DFT results

formula, symmetry, theory, calculated VBM–CBM gap [eV]
LaCrOTe2, Pnma, r²SCAN, 0.5